When Y₂ScAlS₆ in #146 is calculated with r2SCAN meta-GGA, the conduction-band effective mass is 1.18 m0.

When KCl₂F in #123 is calculated with TASK, the conduction-band effective mass is 0.67 m0.